Calculated properties

Task: estimate the r2SCAN+D3(BJ) result for Na2AgRhCl6 in R3 (remark: doubtful).
Answer: hole effective mass m_h* harmonically averaged over directions 4.545 m_0

Q: What does vdW-DF2 give for SrMgO₂ in R-3m, rhombohedral?
A: The formation enthalpy is -2.94 eV atom⁻¹.

Task: estimate the r2SCAN+D3(BJ)-ATM result for BaAs₂Bi in C2/m, monoclinic.
Answer: calculated energy gap 0.20 eV

Q: What does DFT-r2SCAN give for PbCdSn₂Sb₄ in I-4, tetragonal (under biaxial strain of +1.6% in the (001) plane)?
A: The ε_zz (z normal to the (001) plane) is -2.575 %.

Q: What does DFT-r2SCAN give for LiIn₂SbTe₂ in I-4m2, tetragonal?
A: The electron effective mass m* is 0.10 m_0.

Q: What does DFT-r2SCAN give for MnRuAuAl in F-43m, cubic?
A: The magnetic moment per atom is 1.23 μ_B/atom.

Q: What does DFT-HSE06 give for 1T-vanadium diselenide?
A: The calculated energy gap is 0.00 eV.

Q: What does DFT-r2SCAN give for zinc-blende CdS in F-43m (+1% uniaxial strain along [110])?
A: The total energy per atom referenced to zero strain is 0.336 meV atom⁻¹ and the σ (uniaxial, tension positive) is 0.481 GPa.